First-principles data

compound, case, theory, remark, result
MoO2/Mo(211) interface with a thin melt-quenched MoO2 layer on bcc Mo, "layer loading 41 atoms per square nanometre, mean of 2 model structures, 146 Å² cell in plane", r²SCAN + Boltzmann transport, this method missed its lab check; a learned potential made the layer; a lower electronic state was found but not used, "diffuseness 1 - p of electron scattering (share of drift momentum lost, 0 if specular) 0.690; added resistivity times thickness per surface of a thick film (averaged over current directions) 7.92 μΩ cm nm; added resistivity times thickness per surface of a thick film (current along [1-1-1]) 6.58 μΩ cm nm; added resistivity times thickness per surface of a thick film (current along [01-1]) 9.25 μΩ cm nm"
"P-3m1 Pt2Al3(01-12) with 8.0 O atoms per nm², deposited at random and annealed", "mean of 2 samples, 151 Å² surface cell", PBEsol + Boltzmann transport, the same calculation in r2SCAN missed its lab check on pure metals, "diffuseness 1 - p of electron scattering (share of drift momentum lost, 0 if specular) 0.857; added resistivity times thickness per surface of a thick film (averaged over current directions) 24.48 μΩ cm nm; added resistivity times thickness per surface of a thick film (current along [2-1-10]) 19.41 μΩ cm nm; added resistivity times thickness per surface of a thick film (current along [01-1-1]) 29.56 μΩ cm nm"
"flat, adsorbate-free fcc Ir(221) surface", primitive 2D unit cell of the surface, LAK + Boltzmann transport, the same calculation in r2SCAN missed its lab check, "diffuseness 1 - p of electron scattering (share of drift momentum lost, 0 if specular) 0.737; added resistivity times thickness per surface of a thick film (averaged over current directions) 4.81 μΩ cm nm; added resistivity times thickness per surface of a thick film (current along [1-10]) 3.54 μΩ cm nm; added resistivity times thickness per surface of a thick film (current along [11-4]) 6.09 μΩ cm nm; diffuseness 1 - p of electron scattering (share of drift momentum lost, 0 if specular) (before relaxation) 0.714; added resistivity times thickness per surface of a thick film (if it were fully diffuse) 6.53 μΩ cm nm"
O/Rh(100) (fcc Rh) at 7.8 O atoms/nm² after random deposition and annealing, "configurational average (2 samples), supercell area A = 116 Å²", r²SCAN + Boltzmann transport, this method missed its lab check, "diffuseness 1 - p of electron scattering (share of drift momentum lost, 0 if specular) 0.947; added resistivity times thickness per surface of a thick film 6.30 μΩ cm nm"
"Al-terminated C15 Al2Sc(100) with a flat, clean surface", primitive 2D unit cell of the surface, r²SCAN + Boltzmann transport, this method missed its lab check on pure metals, "diffuseness 1 - p of electron scattering (share of drift momentum lost, 0 if specular) 0.393; added resistivity times thickness per surface of a thick film (averaged over current directions) 9.42 μΩ cm nm; added resistivity times thickness per surface of a thick film (current along the less resistive of two perpendicular surface axes) 8.40 μΩ cm nm; added resistivity times thickness per surface of a thick film (current along the more resistive of two perpendicular surface axes) 10.42 μΩ cm nm; diffuseness 1 - p of electron scattering (share of drift momentum lost, 0 if specular) (before relaxation) 0.396; added resistivity times thickness per surface of a thick film (if it were fully diffuse) 23.93 μΩ cm nm"
bcc W(100) roughened by 0.75 monolayer of its own atoms on random lattice sites, "mean of 2 samples, 161 Å² surface cell", PBEsol + Boltzmann transport, the same calculation in r2SCAN missed its lab check; the bare face reconstructs in this cell, "diffuseness 1 - p of electron scattering (share of drift momentum lost, 0 if specular) 0.762; added resistivity times thickness per surface of a thick film 13.19 μΩ cm nm"
"H adatom on fcc Cu(110), one per surface cell", in-plane cell area 108 Å², PBEsol + Boltzmann transport, the same calculation in r2SCAN missed its lab check, "diffuseness 1 - p of electron scattering (share of drift momentum lost, 0 if specular) 0.245; added resistivity times thickness per surface of a thick film (averaged over current directions) 3.21 μΩ cm nm; added resistivity times thickness per surface of a thick film (current along [1-10]) 2.65 μΩ cm nm; added resistivity times thickness per surface of a thick film (current along [001]) 3.77 μΩ cm nm; diffuse-scattering cross-section per defect 14.4 Å²; rise in resistivity times thickness over the clean surface's, scaled to one defect per nm² 1.89 μΩ cm nm"
"N adatom on fcc Al(111), one per surface cell", in-plane cell area 111 Å², PBEsol + Boltzmann transport, the same calculation in r2SCAN missed its lab check, "diffuseness 1 - p of electron scattering (share of drift momentum lost, 0 if specular) 0.670; added resistivity times thickness per surface of a thick film 5.98 μΩ cm nm; diffuse-scattering cross-section per defect 20.0 Å²; rise in resistivity times thickness over the clean surface's, scaled to one defect per nm² 1.78 μΩ cm nm"
L12 Al3Lu(111) with one adsorbed H atom per cell, 120 Å² surface cell, r²SCAN + Boltzmann transport, this method missed its lab check on pure metals, "diffuseness 1 - p of electron scattering (share of drift momentum lost, 0 if specular) 0.618; added resistivity times thickness per surface of a thick film 13.57 μΩ cm nm; diffuse-scattering cross-section per defect -2.7 Å²; rise in resistivity times thickness over the clean surface's, scaled to one defect per nm² -0.59 μΩ cm nm"
"Al-terminated θ-CuAl2(110) with 8.0 C atoms per nm², deposited at random and annealed", "mean of 2 samples, cut with its top layer 1.35 Å above the next (Al) layer, termination variant 1, 163 Å² surface cell", r²SCAN + Boltzmann transport, this method missed its lab check on pure metals, "diffuseness 1 - p of electron scattering (share of drift momentum lost, 0 if specular) 0.897; added resistivity times thickness per surface of a thick film (averaged over current directions) 11.74 μΩ cm nm; added resistivity times thickness per surface of a thick film (current along [001]) 10.67 μΩ cm nm; added resistivity times thickness per surface of a thick film (current along [1-10]) 12.82 μΩ cm nm"
N/Mo(110) (bcc) with one N adatom per cell, in-plane cell area 112 Å², LAK + Boltzmann transport, the same calculation in r2SCAN missed its lab check, "diffuseness 1 - p of electron scattering (share of drift momentum lost, 0 if specular) 0.413; added resistivity times thickness per surface of a thick film (averaged over current directions) 4.49 μΩ cm nm; added resistivity times thickness per surface of a thick film (current along [001]) 5.39 μΩ cm nm; added resistivity times thickness per surface of a thick film (current along [1-10]) 3.59 μΩ cm nm; diffuse-scattering cross-section per defect 35.9 Å²; rise in resistivity times thickness over the clean surface's, scaled to one defect per nm² 3.90 μΩ cm nm"
(010) face of MnP-type NiSi with an isolated Ta adatom in each surface cell, in-plane cell area 114 Å², PBEsol + Boltzmann transport, the same calculation in r2SCAN missed its lab check on pure metals, "diffuseness 1 - p of electron scattering (share of drift momentum lost, 0 if specular) 0.904; added resistivity times thickness per surface of a thick film (averaged over current directions) 19.66 μΩ cm nm; added resistivity times thickness per surface of a thick film (current along [100]) 14.74 μΩ cm nm; added resistivity times thickness per surface of a thick film (current along [001]) 24.57 μΩ cm nm; diffuse-scattering cross-section per defect 58.2 Å²; rise in resistivity times thickness over the clean surface's, scaled to one defect per nm² 12.65 μΩ cm nm"